| crystal | space group | case | method | remark | result |
|---|---|---|---|---|---|
| Nb$_3$AlC$_2$ | P6$_3$/mmc, No. 194 | biaxially strained by -2% in the (0001) plane | GGA-PBEsol | - | cell volume per atom 12.9 Å³/atom |
| WSn$_2$NbS$_8$ | P3m1, No. 156 | - | PET-MAD-S 1.6 (machine-learned potential) | doubtful: it includes the strain energy of another functional's geometry | formation energy from the elements -0.56 eV atom⁻¹ |
| MoNiSi | F$\bar{4}$3m, No. 216 | in the NbNiSi lattice | GGA-PBEsol | - | θ$_D$^el 344.3 K |
| ordered Sc$_{0.625}$Al$_{0.125}$In$_{0.25}$N | P2, No. 3 | biaxially strained by -0.75% in the (001) plane | SevenNet-0 (machine-learned potential) | - | cell volume per atom 11.3 Å³/atom |
| EuGe2-type CaSi$_2$ | - | - | GGA-PBE | doubtful: differences from other cells or methods may come from unequal k-meshes, smearings or other settings | frequency of the lowest Γ-point optical mode (negative values denote imaginary frequencies) 173.8 1/cm |
| Hg2AsBr | P3m1 | - | GGA-PBE | - | frequency of the lowest Γ-point optical mode (negative values denote imaginary frequencies) 10.10 1/cm |
| Zr$_2$HfSe$_6$ | I4/mmm, No. 139 | pressurized to 6 GPa | PET-OMAD-S (machine-learned potential) | - | cell volume per atom 21.5 Å³/atom |
| AgLiCuS$_2$ | I$\bar{4}$m2, No. 119 | - | GGA-PBEsol | - | density of states N(E) averaged over approximately E$_F$ ± 0.2 eV 0.552 states/eV per atom |